Simulation summary

rev-vdW-DF2 gives Co(CO)3(NO) on Co/Si-terminated CoSi(100) in the presence of preadsorbed silicon (13.7 × 10¹⁴ atoms/cm²) (1.17 nm² cell) (remark: an adsorbed state may be short-lived) an intra-adsorbate N–O bond length of 1.43 Å.